{"compound": "rhombohedral LaAlO₃", "system": "complex of a F dopant on an O site and a Ca dopant on a La site, charge 0, atom: O with 2 Al at 1.88 to 1.89 Å, 1 Ca at 2.52 Å and 3 La at 2.56 to 2.78 Å, 2.5 Å from the defect", "method": "r2SCAN ΔSCF", "remark": "such values missed their lab check", "O 1s core-level shift relative to the perfect crystal [eV]": -0.07, "initial-state contribution to the O 1s core-level shift relative to the perfect crystal [eV]": -0.14, "final-state contribution to the O 1s core-level shift relative to the perfect crystal [eV]": 0.07}
{"compound": "amorphous indium gallium zinc oxide with an atomic ratio of In:Ga:Zn = 2:1:2", "system": "O atom (neighbours Zn at 1.96 Å (which has 4 O), Ga at 2.04 Å (5 O), In at 2.11 Å (6 O), Zn at 2.24 Å (5 O); 3.94 Å from the defect) at an O vacancy holding two H (charge 0; as two H on metals; the missing O was bonded to 2 In and 1 Zn; nearest metals Zn at 2.0 Å, In at 2.1 Å, Zn at 2.9 Å, In at 3.1 Å and Zn at 3.4 Å)", "method": "LAK ΔSCF on r2SCAN geometries", "remark": "not checked against measurements; a learned potential made the glass; includes a lasting rearrangement of the glass", "O 1s XPS binding energy shift vs. the mean over O atoms in the defect-free film [eV]": -0.39}
{"compound": "hydroxyl-terminated hexagonal La₂O₃(0001) with a surface OH density of 10.0 nm⁻²", "system": "surface O atom (bonded to 2 H and La; donating an H bond to O; 0.7 Å above the adsorbate-free surface's top heavy atom) beside reacted SiHCl3 (split into Cl2HSi (on O) and Cl (on La)), surface coverage 0.83 nm⁻²", "method": "HSE06 ΔSCF on r2SCAN+rVV10 geometries", "remark": "its lab check passed, but had no case like this; one of several forms of this termination; the surface is metastable, as it has a lower form; the substrate's O line converged slowly; other products may be lower; a little less sure, as it converged slowly", "O 1s CLS relative to the substrate component [eV]": 4.12}
{"compound": "beta-Ga2O3", "space_group": "C2/m", "system": "Mg on Ga's site next to Si on Ga's site, charge 0, on the Ga site with 6 O at 1.94 to 2.07 Å and the Ga site with 4 O at 1.84 to 1.87 Å, atom: O with 1 Si at 1.63 Å, 1 Ga at 1.87 Å and 1 Mg at 2.09 Å, 1.6 Å from the defect", "method": "PBEsol ΔSCF on r2SCAN geometries", "remark": "such values missed their lab check", "O 1s BE shift referenced to the same crystallographic site in the pristine host [eV]": 0.50, "O 1s core-level binding energy shift relative to the average over O sites in the perfect crystal [eV]": 0.61}
{"compound": "a-HfO₂ on a-InGaZn₄O₇", "system": "O atom (bonded to 1 Ga at 1.88 Å, 1 In at 2.13 Å and 1 Hf at 2.15 Å; bonded to the added Hf; 3.3 Å into the amorphous InGaZn4O7 from the interface) at Hf on Zn's site with added H (charge +3; 3.5 Å into the amorphous InGaZn4O7 from the interface) in a stack", "method": "r2SCAN ΔSCF on HSE06 geometries", "remark": "atoms' shifts narrowly missed their lab check; one small model of the interface; includes a wider rearrangement of the stack", "O 1s binding energy shift with respect to the same atom without the defect [eV]": 0.45}
{"compound": "m-phase HfO₂(010) film between TiN(001) contacts", "system": "O atom (bonded to 3 Hf at 2.02 to 2.13 Å; 2.7 Å from the defect's centre; 4.5 Å into the monoclinic HfO2(010) from the electrode's outer plane) at interstitial C (2.1 Å into the monoclinic HfO2(010) from the electrode's outer plane) in a stack", "method": "PBEsol ΔSCF on r2SCAN geometries", "remark": "atoms' shifts narrowly missed their lab check; one small model of the interface; the stack has a lower, rebuilt form; includes a wider rearrangement of the stack; atoms move off their sites", "O 1s binding energy shift with respect to the same atom without the defect [eV]": -1.07, "initial-state O 1s binding energy shift relative to the same atom in the defect-free structure [eV]": -1.39, "final-state contribution to the O 1s core-level shift relative to the same atom without the defect [eV]": 0.32}
{"compound": "α-cristobalite SiO2(101) with 4.9 single silanols per nm²", "system": "O atom (in C5H15N2O3Sn; bonded to C and O) of the adsorbed product of the step O-SnMe(NMe2)2* + O3 → O-Sn(NMe2)2(OOOMe)* (earlier: SnMe(NMe2)3 binds at O-H and loses NMe2 as HNMe2), coverage 0.61 per nm²", "method": "HSE06 ΔSCF on r2SCAN+rVV10 geometries", "remark": "not checked against measurements; the product may have lower forms", "O 1s core-level shift with respect to O bound to another O in gaseous O₃ [eV]": -1.97}
{"compound": "amorphous In-Ga-Zn oxide (In:Ga:Zn = 1:3:6)", "system": "O atom (neighbours Zn at 1.87 Å (which has 4 O), Zn at 1.97 Å (4 O), Zn at 2.03 Å (4 O), In at 2.23 Å (5 O); 3.72 Å from the defect) at an O vacancy (charge +2; the missing O was bonded to 1 In and 3 Zn; nearest metals Zn at 2.0 Å, Zn at 2.0 Å, In at 2.4 Å, Zn at 2.5 Å and Zn at 2.9 Å)", "method": "LAK ΔSCF on r2SCAN geometries", "remark": "not checked against measurements; a learned potential made the glass; without the cell's charged background, about 0.2 eV higher per unit of positive charge", "O 1s XPS binding energy shift vs. the mean over O atoms in the defect-free film [eV]": 0.07}
{"compound": "amorphous Ga-Zn oxide (Ga:Zn = 1:2)", "system": "O atom (neighbours Ga at 1.91 Å (which has 4 O), Zn at 1.94 Å (4 O), Zn at 1.99 Å (3 O), Zn at 2.04 Å (4 O); 2.54 Å from the defect) at interstitial H (charge -1; as H on metal; nearest metals Zn at 1.7 Å, Zn at 1.7 Å, Zn at 2.6 Å, Ga at 2.7 Å and Zn at 2.7 Å)", "method": "HSE06 ΔSCF on r2SCAN geometries", "remark": "not checked against measurements; a learned potential made the glass; usually not the lowest form at this charge; without the cell's charged background, about 0.2 eV higher per unit of positive charge", "O 1s XPS binding energy shift vs. the mean over O atoms in the defect-free film [eV]": -0.18}
{"compound": "cubic Y2O3", "space_group": "Ia-3", "system": "Ge on Y's site next to a vacancy of Y, charge -2, on the Y site with 6 O at 2.28 Å and the Y site with 6 O at 2.25 to 2.33 Å, atom: O with 1 Ge at 1.80 Å and 2 Y at 2.28 to 2.36 Å, 1.8 Å from the defect", "method": "HSE06 ΔSCF on r2SCAN geometries", "remark": "such values missed their lab check", "O 1s core-level shift relative to the perfect crystal [eV]": 0.27}
{"compound": "amorphous indium gallium zinc oxide with an atomic ratio of In:Ga:Zn = 1:3:2", "system": "O atom (neighbours Ga at 1.89 Å (which has 5 O), Zn at 1.99 Å (4 O), Zn at 1.99 Å (4 O), Zn at 2.00 Å (4 O)), quenched, defect-free, sample ID 8", "method": "r2SCAN ΔSCF", "remark": "not checked against measurements; a learned potential made the glass", "O 1s XPS binding energy shift vs. the mean over O atoms in the defect-free film [eV]": -0.21}
{"compound": "Si₀.₇₅Ge₀.₂₅(110)/SiO₂ heterostructure with the Si₀.₇₅Ge₀.₂₅ epitaxially strained to Si", "system": "O atom (bonded to 2 Si at 1.62 to 1.64 Å with an angle of 127°; 2.3 Å from the defect's centre; 2.3 Å into the amorphous SiO2 from the interface) at an O vacancy (charge 0; 0.6 Å into the amorphous SiO2 from the interface) in a stack", "method": "r2SCAN ΔSCF on HSE06 geometries", "remark": "atoms' shifts narrowly missed their lab check; one small model of the interface", "O 1s binding energy shift with respect to the same atom without the defect [eV]": -0.19}
{"compound": "amorphous Al2O3 on amorphous SiO2", "system": "O atom (bonded to 2 Si at 1.60 to 1.64 Å with an angle of 123°; 2.7 Å from the defect's centre; 2.3 Å into the amorphous SiO2 from the interface) at interstitial H (charge -1; 4.5 Å into the amorphous SiO2 from the interface) in a stack", "method": "PBEsol ΔSCF on HSE06 geometries", "remark": "atoms' shifts narrowly missed their lab check; one small model of the interface; includes this model's interface dipole", "core-level shift (CLS) of O 1s from its mean binding energy inside the pristine (defect-free) amorphous Al₂O₃ [eV]": -0.82, "initial-state contribution to the O 1s core-level shift relative to the mean line position inside defect-free amorphous Al₂O₃ [eV]": -1.34, "final-state shift ΔEFS(O 1s) vs. the mean line inside a-Al₂O₃ without the defect [eV]": 0.52}
{"compound": "a-HfO₂ on a-SiO₂", "system": "O atom (bonded to 3 Hf at 2.06 to 2.12 Å; 3.6 Å from the defect's centre; 2.0 Å into the amorphous HfO2 from the interface) at an O vacancy with added H (charge +1; at the interface) in a stack", "method": "r2SCAN ΔSCF on HSE06 geometries", "remark": "atoms' shifts narrowly missed their lab check; one small model of the interface", "core-level shift (CLS) of O 1s from its mean binding energy inside the pristine (defect-free) amorphous HfO₂ [eV]": 0.41}
{"compound": "amorphous indium gallium zinc oxide with an atomic ratio of In:Ga:Zn = 5:1:6", "system": "O atom (neighbours Zn at 1.88 Å (which has 4 O), Zn at 1.95 Å (4 O), In at 2.14 Å (4 O); 2.34 Å from the defect) at an O vacancy with one H 2.6 Å away (charge -1; as H on metal; the missing O was bonded to 2 In and 2 Zn; the metals nearest to the vacant site are In at 1.6 Å, In at 1.9 Å, Zn at 2.6 Å, Zn at 2.7 Å and Zn at 2.9 Å)", "method": "r2SCAN ΔSCF", "remark": "not checked against measurements; a learned potential made the glass; it may ionize in a larger cell; metals trap two of the electrons, and in HSE06 such forms are almost never as stable as charge +1; without the cell's charged background, about 0.2 eV higher per unit of positive charge", "O 1s XPS binding energy shift vs. the mean over O atoms in the defect-free film [eV]": -0.72}
{"compound": "SiO₂ on (001) silicon", "system": "O atom (bonded to 2 Si at 1.58 to 1.68 Å with an angle of 159°; 2.6 Å from the defect's centre; 0.6 Å into the amorphous SiO2 from the interface) at a regular Si-Si bond with added F (charge +1; 0.2 Å into the amorphous SiO2 from the interface) in a stack", "method": "r2SCAN ΔSCF on HSE06 geometries", "remark": "atoms' shifts narrowly missed their lab check; one small model of the interface", "O 1s binding energy shift with respect to the same atom without the defect [eV]": 1.35}